DFT results

When vanadium substituted for niobium at the 180° domain wall on the (11-20) plane of LiNbO₃ (space group R3c) (wall of Y type, charge 0, defect at (0.5, 0.5, 0.5) in the non-polar parent phase's rhombohedral cell, coverage of one defect per 82 Å² of wall) is calculated with HSE06 on r2SCAN+rVV10 geometries (remark: not checked against measurements), the defect-to-DW binding energy (positive means attraction) is 0.009 eV and the magnitude of ΔE between the domains on either side of the wall is 0.000 eV.
We ran HSE06 at r2SCAN's lattice on a vacancy of O next to interstitial H in HfSiO4 (I41/amd) (charge -3, C1 symmetry) and found that its bond length r(H–Si) in the defect centre is 1.753 Å.
We ran RPBE//rev-vdW-DF2 on the dissociation of adsorbed CHCO into adsorbed CHC and O on Mo(321) (remark: not checked against measurements) and found that its ΔE_r (each adsorbed species calculated separately) is -1.57 eV.
We ran HSE on a Sn-for-As substitution (Sn(As)) in zinc blende aluminium arsenide (remark: not checked against measurements) and found that its (0/+1) thermodynamic transition level above the valence band edge is 0.30 eV, its (0/+1) thermodynamic transition level below the conduction band edge is 1.79 eV, its (−1/0) thermodynamic transition level above the valence band edge is 0.82 eV and its (−1/0) thermodynamic transition level below the conduction band edge is 1.27 eV.
When interstitial O in wurtzite GaN (P63mc) (charge 0, Cs symmetry) is calculated with r²SCAN, the bond length r(O–N) in the defect centre is 1.458 Å and the net μ_spin is 0 Bohr magnetons.
We ran HSE06 ΔSCF on r2SCAN geometries on the complex formed by an As-for-Ge substitution and a F-for-O substitution (As(Ge)–F(O)) in argutite (germanium(IV) oxide) (charge 0, atom: As with 5 O at 1.85 to 2.12 Å and 1 F at 2.31 Å, part of the defect) (remark: such values missed their lab check) and found that its As 3d core-level shift with respect to As_Ge in the +1 charge state is -2.21 eV.
We ran GGA-PBEsol on a rutile TiO₂ supercell (8 formula units) containing 1 oxygen vacancy and 1 Mg substituting for Ti (most stable candidate in the search, 0% biaxially strained (001) layer with Cm symmetry, rutile prototype axes with b ≥ a, monodomain at 0 K with no strain relaxation) (remark: the same calculation in r2SCAN+rVV10 missed its lab check; the cell is polar, so this may be a frozen ferroelectric's response; undoped rutile TiO2 comes out much too soft) and found that its average static dielectric constant is 104, its static out-of-plane permittivity is 138, its static dielectric constant along a is 86.8, its static relative permittivity along the b axis is 86.8 and its c-axis static κ is 138.
We ran r2SCAN+rVV10//rev-vdW-DF2 on CH₂CF₂ on Ir(111) (remark: the same calculation in rev-vdW-DF2 missed its lab check on binding energies) and found that its ΔG_ads (harmonic approximation, 200 °C, 10 Pa) is -0.42 eV, its ΔG_ads (harmonic approximation, 300 °C, 10 Pa) is -0.15 eV and its ΔG_ads (harmonic approximation, 400 °C, 10 Pa) is 0.11 eV.
We ran PBE0-D3(BJ)/SMD//B3LYP-D4 on the aqueous reaction H2O2 + H16Si10 (SMILES [SiH2]1[SiH]2[SiH2][SiH]3[SiH2][SiH]1[SiH2][SiH]([SiH2]2)[SiH2]3) → H2O + H16OSi10 (SMILES O[SiH]1[SiH]2[SiH2][SiH]3[SiH2][SiH]([SiH2]2)[SiH2][SiH]1[SiH2]3) (un-ionized molecules at 1 M in pure water, without explicit solvation) (remark: checked against only a few measurements) and found that its G(products) − G(reactants) at 25 °C is -395.0 kJ/mol.
When the complex formed by an interstitial H atom and an interstitial H atom (Hᵢ–Hᵢ) in monoclinic hafnium(IV) oxide (P2₁/c, monoclinic) (defect charge 0, C1 point symmetry) is calculated with RPBE at r2SCAN's lattice, the bond length r(H–H) in the defect center is 0.748 Å.
When HF adsorbed on Ge(111), with one Cl on each top Ge atom (coverage 0.80 per nm², intact) is calculated with HSE06-D3//r2SCAN+rVV10 (remark: not checked against measurements), the adsorption energy E_ads (negative = exothermic) is -0.13 eV.
We ran RPBE//rev-vdW-DF2 on the reaction SiN(C(CH3)(NCH(CH3)2))(CH(CH3)2)* → iPr-amd* + Si* on Co(0001) (iPr-amd: N,N'-diisopropylacetamidinate) (remark: not checked against measurements) and found that its ΔE_r (each adsorbed species calculated separately) is 0.81 eV.
We ran ωB97M-V//r2SCAN+rVV10 on the reaction Hf* + 4 F* + CH3OH(g) → Hf vacancy + HfF3(OCH3)(g) + HF(g) at a top Hf atom (originally bonded to 6 F) on amorphous HfF4 (1.39 nm² cell) (remark: r2SCAN+rVV10 missed its lab check on which materials etch; one site of one small amorphous model) and found that its overall reaction energy per atom removed is 3.39 eV.
We ran B3LYP-D4/C-PCM with no outer waters on Cr(C₄H₄O₆)(H₂O)₄⁺ (aq) (octahedral, quartet, ligand bound by 1 alcohol O and 1 carboxyl O, protonated at alcohol O and carboxyl O; ligand, in any protonation state: L-tartrate) and found that its bond length from Cr to the ligand's alcohol O is 1.871 Å, its bond length r(Cr–O) to the ligand's carboxyl group is 1.938 Å, its shortest Cr–O(water) distance is 2.016 Å and its longest Cr–water bond distance is 2.073 Å.
We ran DD-RSH-CAM on an interstitial Mn atom (Mnᵢ) in rutile tin(IV) oxide (P4₂/mnm, tetragonal) (remark: this charge state isn't settled) and found that its d_NN(Mn–O) at q = +5 is 1.81 Å, its d_NN(Mn–O) at q = +4 is 1.82 Å, its d_NN(Mn–O) at q = +3 is 1.81 Å and its d_NN(Mn–O) at q = +2 is 1.96 Å.
We ran HSE on S-site CO substitutional in a freestanding trigonal-prismatic (2H) MoS₂ monolayer (remark: such sites, shapes and spins missed their lab check) and found that its total spin moment, charge state +1 is 1 Bohr magnetons, its total spin moment, charge state 0 is 2 Bohr magnetons, its total spin moment, charge state -1 is 1 Bohr magnetons and its total spin moment, charge state -2 is 0.0 Bohr magnetons.
When monoclinic (P21/c) Hf0.5Zr0.5O2 (clamped to the polar phase's (101) plane at -3% biaxial strain, in its own lowest orientation, one quasi-random Hf16Zr16O64 cell) is calculated with r2SCAN+rVV10 (remark: the monoclinic phase is strongly distorted), the average QTAIM atomic charge of Hf is 2.73 e, the average QTAIM atomic charge of Zr is 2.69 e and the average QTAIM atomic charge of O is -1.35 e.
We ran GGA-PBEsol on wurtzite-structure Al₀.₆₇Sc₀.₃₃N with 16.7% of its cation sites occupied by La ((0001) film, +1% biaxial strain, one Al₂₄Sc₁₆La₈N₄₈ SQS, single-domain) (remark: not checked against measurements) and found that its 33 component of the piezoelectric stress tensor e is 2.47 C/m2, its 31 component of the piezoelectric stress tensor e is -0.67 C/m2, its 15 component of the piezoelectric stress tensor e is -0.42 C/m2 and its e31,f is -2.29 C/m2.
We ran r²SCAN on an O atom (bonded to 1 In, 2 Ga and 1 Zn; 2.37 Å from the defect) at interstitial H (charge -1; as a hydroxyl; nearest metals Ga at 2.4 Å, Zn at 2.5 Å, Ga at 2.8 Å, Ga at 2.9 Å and In at 3.0 Å) in amorphous 4:2:3 indium-gallium-zinc oxide (remark: not checked against measurements; a learned potential made the glass; it may ionize in a larger cell; metals trap two of the electrons, and in HSE06 such forms are almost never as stable as charge +1; includes a lasting rearrangement of the glass; without the cell's charged background, about 0.2 eV higher per unit of positive charge; with the core hole its sign may differ) and found that its initial-state oxygen 1s core-electron binding energy minus its mean value in the film without defects is -0.02 eV and its initial-state O 1s core-level shift (CLS) from the same atom's binding energy in the pristine structure is -0.30 eV.
When the initial uptake of HfCl4 after the inhibitor benzenethiol (100 Pa; a layer with a one-molecule gap in each cell wherever it stays) on bare W(110) versus amorphous Si₃N₄ with 4.3 NH₂ and 4.3 NH per nm² (under 10 Pa of precursor) is calculated with transition-state theory on r2SCAN+rVV10 (no better than guessing on published processes) (remark: this method missed its lab check on sticking probabilities; first steps on ideal surfaces, not a film's selectivity; one patch of a glass that a learned potential made; the slab has a lower form; this approach missed its lab check on selectivity; uptake on Si3N4 may be too high; uptake on W(110) may be too high), the log10 of the uptake selectivity for W(110) over Si₃N₄ (ratio of rates) at 150 °C is 0.0, the log10 of the uptake selectivity for W(110) over Si₃N₄ (ratio of rates) at 250 °C is 0.0 and the log10 of the uptake selectivity for W(110) over Si₃N₄ (ratio of rates) at 350 °C is 0.0.
We ran r2SCAN + T-matrix and Boltzmann transport on a substitutional Y impurity (Y(C)) in cubic diamond (carbon) (charge state q = 0, spin S = 1/2, defect density 1×10²⁰ cm⁻³) (remark: this method missed its lab check; leaves out scattering by the defect's spin or reorientation; rough, as a distortion around the defect is nearly unstable) and found that its drop in κ_lat at T = 300 K is 86 % and its defect contribution to the thermal resistivity at 300 K is 2.6 m K/kW.
When cleavage of hydrogen from surface-bound CHNH, with HCN and H both staying adsorbed, on θ-CuAl₂(001) terminated by aluminum is calculated with optB88-vdW//rev-vdW-DF2 (remark: the same calculation in rev-vdW-DF2 missed its lab check), the reaction barrier measured from the adsorbed reactant is 1.58 eV.
When Ru migration by the vacancy mechanism in NiSi (Pnma) (on Ni's site, paired with a vacancy of Ni, axes b < a < c) is calculated with r²SCAN, the Bader atomic charge of ruthenium in the transition-state configuration is -1.09 e, the m_Ru at the TS is 0.0 Bohr magnetons, the relaxation volume at the saddle point is 2.8 Å³, the shortest Ru–Si separation in the transition-state geometry is 2.27 Å and the shortest Ru–Ni separation in the transition-state geometry is 2.68 Å.
We ran RPBE//rev-vdW-DF2 on the reaction of adsorbed HI with adsorbed O to give adsorbed OH and adsorbed I on the (110) surface of RhAl terminated by both Al and Rh (remark: the top lies below the separated reactants or products) and found that its activation energy relative to the separately adsorbed reactants is -0.01 eV.
We ran PBEsol + Boltzmann transport on Al-terminated θ-CuAl2(110) under a thin melt-quenched SiC layer (layer of 44 atoms per nm², mean of 2 samples, cut with its top layer 1.35 Å above the next (Al) layer, termination variant 1, 163 Å² surface cell) (remark: the same calculation in r2SCAN missed its lab check on pure metals; a learned potential made the layer) and found that its complement of the specularity parameter, 1 - p (0 for specular scattering) is 0.879, its thickness-normalized surface resistivity contribution, Δρ·t per surface, thick film, current-direction average is 10.98 μΩ cm nm, its excess resistivity × film thickness per surface, thick-film limit, for current flow along [001] is 9.74 μΩ cm nm and its excess resistivity × film thickness per surface, thick-film limit, for current flow along [1-10] is 12.22 μΩ cm nm.
When the complex formed by a Be-for-Ga substitution and an interstitial H atom (Be(Ga)–Hᵢ) in beta-gallium sesquioxide (C2/m, monoclinic) (charge 0, at a 4-fold site of Ga, Cs symmetry, atom: the defect's H, with 1 O as neighbours) is calculated with r²SCAN, the H···O distance to the nearest acceptor that the O–H bond points toward is 2.25 Å, the D···A distance (O–H···O, nearest acceptor faced by the bond) is 3.02 Å and the θ(O-H...O) to the closest acceptor in front of the O-H bond is 136 °.
We ran r2SCAN with HSE06 band edges on Sb on Zr's site in HfZrO4 (Cmmm) (remark: this method missed its lab check on levels) and found that its zero-phonon line for hole capture in charge state -1 is 3.04 eV, its lattice relaxation energy for hole capture by the -1 charge state is 1.16 eV, its mean phonon energy E_ph for capture of a hole by the -1 charge state is 67 meV, its lower bound on the Huang–Rhys factor S for hole capture in charge state -1 is 17.3, its classical energy barrier for hole capture by multiphonon emission at charge -1 is 0.77 eV and its photoluminescence linewidth at 300 K for recombination of a valence-band hole with the defect in charge state -1 is 0.71 eV.
We ran rev-vdW-DF2//r2SCAN+rVV10 on the reaction N-H* + Si2Cl6 → N-Si(SiCl3)Cl2* + HCl on amorphous Si₃N₄ surface with 4.3 NH₂ nm⁻² and 4.3 NH nm⁻² (1.16 nm² of surface per supercell) (remark: r2SCAN+rVV10 missed its lab check on barriers; includes a surface proton's move; its edge-sharing tetrahedra may be unusually reactive; one patch of a glass that a learned potential made; the slab has a lower form) and found that its transition-state energy relative to the adsorbed state is 0.70 eV.
When the (110) antiphase boundary in GaSb (gallium(III) antimonide) (F-43m, cubic) (ε_∥ = −2% (biaxial, in-plane, tension positive)) is calculated with HSE06 on r2SCAN geometries (remark: not checked against measurements), the planar fault energy is 228 mJ/m².
When the aqueous cleavage of the Si-O bond of SiF3-OSi(OH)3 (a cluster model of SiO2) by water (helped by ethylenediamine) (3 further explicit waters, etchant at 1 mol/L, an alternative to the lowest path found, associative path) is calculated with r2SCAN-D4/SMD//B3LYP-D4 (remark: this method missed its lab check), the Gibbs energy of activation at 25 °C taken as the largest increase from the reactants or any preceding minimum is 42.5 kJ/mol.
We ran r2SCAN with HSE06 band edges on a Ti-for-Zr substitution (Ti(Zr)) in monoclinic zirconium(IV) oxide (remark: a further charge may be stable; this method missed its lab check) and found that its most positive stable charge is 0.00 e.
We ran r2SCAN ΔSCF on the nearest metal to an H on metal at an O vacancy holding two H (charge +2) in amorphous InGaZnO₄ quenched at 3 K/ps (remark: not checked against measurements; a learned potential made the glass; some sites include a lasting rearrangement of the glass) and found that its Ga 2p binding energy shift scatter (1σ, 5 sites where the selected atom is Ga) is 0.20 eV.